Relaxed structures from a DFT study of the reaction SiH3(NiPr2) → SiH3* + NiPr2* (dissociative adsorption) on bare rutile TiO2(110)

They can include metastable forms and reference structures, such as a clean host or a free molecule. Learned potentials proposed many of the starting structures, and made any amorphous part.

A slab (C6H29NO78SiTi36), relaxed in r2SCAN+rVV10 with the first 54 atoms held:
151
Lattice="10.9719 0 0 3.3121 10.4601 0 0 0 27.5" pbc="T T F"
H 0.693 0.504 6
H 3.074 2.247 6
H 5.455 3.991 6
H 7.835 5.734 6
H 10.216 7.477 6
H 12.597 9.221 6
H 6.201 1.511 6.433
O 2.484 1.582 6.391
O 4.865 3.325 6.391
H 8.581 3.255 6.433
H 10.962 4.998 6.433
O 7.245 5.068 6.391
H 2.371 6.741 6.433
O 9.626 6.812 6.391
H 4.751 8.485 6.433
O 12.007 8.555 6.391
H 7.132 10.228 6.433
O 3.415 10.299 6.391
O 6.676 0.872 7.001
O 9.057 2.615 7.001
O 11.438 4.358 7.001
O 2.846 6.102 7.001
O 5.227 7.845 7.001
O 7.608 9.588 7.001
Ti 0 0 8.27
Ti 5.486 0 8.27
O 9.032 0.152 8.27
O 4.321 1.591 8.27
Ti 2.381 1.743 8.27
Ti 7.867 1.743 8.27
O 11.413 1.895 8.27
O 6.701 3.335 8.27
Ti 4.761 3.487 8.27
Ti 10.247 3.487 8.27
O 2.821 3.639 8.27
O 9.082 5.078 8.27
Ti 1.656 5.23 8.27
Ti 7.142 5.23 8.27
O 5.202 5.382 8.27
O 11.463 6.821 8.27
Ti 4.037 6.973 8.27
Ti 9.523 6.973 8.27
O 7.583 7.125 8.27
O 2.871 8.565 8.27
Ti 6.417 8.717 8.27
Ti 11.903 8.717 8.27
O 9.963 8.869 8.27
O 5.252 10.308 8.27
O 6.676 0.872 9.538
O 9.057 2.615 9.538
O 11.438 4.358 9.538
O 2.846 6.102 9.538
O 5.227 7.845 9.538
O 7.608 9.588 9.538
O 2.396 1.741 10.295
O 4.786 3.492 10.295
O 7.152 5.228 10.301
O 9.525 6.964 10.291
O 11.919 8.716 10.294
O 3.328 10.456 10.307
Ti 3.628 2.646 11.415
Ti 10.688 7.811 11.406
Ti 1.22 0.868 11.47
O 4.751 1.034 11.54
O 7.121 2.758 11.544
O 9.515 4.51 11.542
O 11.876 6.252 11.538
Ti 13.109 9.574 11.474
O 8.637 0.7 11.556
Ti 6.68 0.872 11.578
O 11.021 2.445 11.559
O 2.42 4.189 11.554
Ti 6.033 4.406 11.589
Ti 11.44 4.361 11.588
O 4.792 5.941 11.568
Ti 8.272 6.048 11.575
O 7.184 7.693 11.568
O 3.283 8.007 11.552
O 9.57 9.425 11.552
O 5.67 9.754 11.552
Ti 9.068 2.608 11.682
Ti 2.858 6.093 11.676
Ti 5.237 7.84 11.669
Ti 7.621 9.582 11.681
O 2.417 1.729 12.822
O 4.776 3.471 12.842
O 7.164 5.216 12.816
O 9.551 6.965 12.825
O 11.915 8.695 12.825
O 3.329 10.45 12.845
O 6.68 0.895 13.524
O 9.04 2.644 13.539
O 11.421 4.374 13.525
O 2.834 6.106 13.536
O 5.216 7.867 13.531
O 7.614 9.611 13.539
Ti 2.409 1.746 14.604
Ti 4.781 3.52 14.641
Ti 9.504 6.956 14.613
Ti 11.899 8.704 14.607
Ti 10.971 0.025 14.654
Ti 7.761 1.692 14.844
O 9.031 0.122 14.882
O 11.459 1.9 14.853
O 2.862 3.61 14.937
Ti 10.334 3.584 14.862
O 7.627 7.115 14.929
O 9.987 8.823 14.945
O 4.305 1.631 14.974
O 6.685 3.356 15.042
O 9.099 5.116 15.023
Ti 1.692 5.26 15.012
O 5.196 5.339 14.958
O 11.436 6.856 14.964
Ti 4.043 6.996 14.984
O 2.838 8.621 14.97
Ti 6.412 8.711 14.988
O 5.222 10.362 14.973
Ti 8.766 10.436 15.019
Ti 7.134 5.241 15.346
O 6.708 0.856 16.051
O 11.458 4.324 16.058
O 2.846 6.133 16.085
O 5.234 7.841 16.072
O 7.601 9.577 16.092
O 9.178 2.464 16.161
H 10.746 0.489 16.868
H 8.505 6.872 17.023
H 4.893 3.435 17.069
N 7.148 5.313 17.225
Si 9.799 1.551 17.377
H 4.419 5.126 17.441
H 6.994 2.507 17.72
C 4.939 4.246 17.811
C 8.061 6.309 17.848
H 9.749 4.946 18.017
H 8.745 0.804 18.092
C 6.382 4.52 18.213
H 6.434 7.714 18.159
H 10.602 2.396 18.289
C 7.055 3.194 18.562
C 9.213 5.677 18.624
H 4.396 3.861 18.676
C 7.315 7.35 18.686
H 8.098 3.326 18.842
H 9.918 6.461 18.911
H 7.979 8.197 18.865
H 6.339 5.132 19.118
H 6.533 2.732 19.404
H 8.863 5.2 19.541
H 7.017 6.954 19.658

A slab (C6H29NO78SiTi36), relaxed in r2SCAN+rVV10 with the first 54 atoms held:
151
Lattice="10.9719 0 0 3.3121 10.4601 0 0 0 27.5" pbc="T T F"
H 0.693 0.504 6
H 3.074 2.247 6
H 5.455 3.991 6
H 7.835 5.734 6
H 10.216 7.477 6
H 12.597 9.221 6
H 6.201 1.511 6.433
O 2.484 1.582 6.391
O 4.865 3.325 6.391
H 8.581 3.255 6.433
H 10.962 4.998 6.433
O 7.245 5.068 6.391
H 2.371 6.741 6.433
O 9.626 6.812 6.391
H 4.751 8.485 6.433
O 12.007 8.555 6.391
H 7.132 10.228 6.433
O 3.415 10.298 6.391
O 6.676 0.872 7.001
O 9.057 2.615 7.001
O 11.438 4.358 7.001
O 2.846 6.102 7.001
O 5.227 7.845 7.001
O 7.608 9.588 7.001
Ti 0 0 8.27
Ti 5.486 0 8.27
O 9.032 0.152 8.27
O 4.321 1.591 8.27
Ti 2.381 1.743 8.27
Ti 7.867 1.743 8.27
O 11.413 1.895 8.27
O 6.701 3.335 8.27
Ti 4.761 3.487 8.27
Ti 10.247 3.487 8.27
O 2.822 3.639 8.27
O 9.082 5.078 8.27
Ti 1.656 5.23 8.27
Ti 7.142 5.23 8.27
O 5.202 5.382 8.27
O 11.463 6.821 8.27
Ti 4.037 6.973 8.27
Ti 9.523 6.973 8.27
O 7.583 7.125 8.27
O 2.871 8.565 8.27
Ti 6.417 8.717 8.27
Ti 11.903 8.717 8.27
O 9.964 8.869 8.27
O 5.252 10.308 8.27
O 6.676 0.872 9.538
O 9.057 2.615 9.538
O 11.438 4.358 9.538
O 2.846 6.102 9.538
O 5.227 7.845 9.538
O 7.608 9.588 9.538
O 2.393 1.739 10.294
O 4.785 3.494 10.291
O 7.156 5.234 10.301
O 9.526 6.964 10.296
O 11.916 8.713 10.295
O 3.327 10.455 10.307
Ti 3.623 2.647 11.407
Ti 10.68 7.816 11.414
Ti 1.208 0.877 11.474
O 4.749 1.035 11.538
O 7.122 2.759 11.541
O 9.516 4.512 11.543
O 11.875 6.25 11.54
Ti 13.096 9.584 11.471
O 8.637 0.699 11.559
Ti 6.675 0.878 11.586
O 11.021 2.444 11.556
O 2.421 4.19 11.552
Ti 6.032 4.418 11.574
Ti 11.443 4.368 11.577
O 4.792 5.942 11.569
Ti 8.271 6.059 11.59
O 7.184 7.694 11.569
O 3.284 8.006 11.552
O 9.57 9.426 11.554
O 5.67 9.755 11.552
Ti 9.062 2.619 11.682
Ti 2.858 6.1 11.679
Ti 5.23 7.852 11.668
Ti 7.617 9.583 11.676
O 2.411 1.736 12.825
O 4.775 3.468 12.825
O 7.162 5.217 12.816
O 9.547 6.965 12.842
O 11.919 8.687 12.822
O 3.33 10.451 12.845
O 6.676 0.901 13.525
O 9.044 2.65 13.538
O 11.424 4.371 13.523
O 2.832 6.111 13.539
O 5.22 7.872 13.531
O 7.617 9.611 13.536
Ti 2.406 1.754 14.607
Ti 4.795 3.508 14.613
Ti 9.498 6.974 14.641
Ti 11.904 8.701 14.603
Ti 10.962 0.017 14.654
Ti 10.339 3.582 14.844
O 9.025 0.119 14.852
Ti 7.759 1.699 14.861
O 11.453 1.896 14.881
O 2.87 3.612 14.944
O 5.211 5.346 14.93
O 9.989 8.831 14.936
O 4.307 1.637 14.965
O 6.672 3.34 15.024
O 9.078 5.11 15.043
Ti 1.7 5.264 15.017
O 11.441 6.858 14.975
Ti 4.056 6.986 14.988
O 7.637 7.128 14.958
O 2.84 8.619 14.973
Ti 6.406 8.726 14.984
O 5.22 10.367 14.97
Ti 8.769 10.444 15.011
Ti 7.146 5.251 15.347
O 11.454 4.332 16.05
O 6.714 0.851 16.058
O 2.87 6.114 16.093
O 5.24 7.846 16.072
O 7.59 9.607 16.085
O 9.176 2.463 16.16
H 10.586 0.371 16.866
H 5.179 4.439 17.027
H 9.549 6.843 17.069
N 7.075 5.261 17.226
Si 9.861 1.595 17.376
H 8.079 7.804 17.442
H 9.797 4.557 17.714
C 8.761 7.043 17.811
C 5.85 4.694 17.851
H 6.639 2.673 18.024
H 10.893 2.374 18.088
C 8.065 5.749 18.212
H 5.004 6.67 18.158
H 8.814 1.086 18.289
C 6.105 3.406 18.631
C 9.126 4.707 18.559
C 5.086 5.722 18.688
H 9.293 7.445 18.676
H 8.686 3.753 18.841
H 5.145 2.972 18.92
H 4.078 5.346 18.871
H 7.497 5.975 19.119
H 9.727 5.065 19.399
H 6.667 3.598 19.547
H 5.556 5.89 19.659
